Computed values

crystal	symmetry	theory	hole effective mass mh* harmonically averaged over directions [m_e]
tetragonal HgLiCsTe2	I-4m2	MS0	0.360